| Compound | Symmetry | System | Theory | Result |
|---|---|---|---|---|
| tantalum tungsten nickel nitride Ta₃WNi₂N | No. 141 | (112)-oriented surface, no spin | r²SCAN | surface energy γ 3.1 J m⁻² |
| manganese iron arsenide MnFeAs₂ | No. 11 | no spin | r²SCAN | E_form 0.1 eV atom⁻¹ |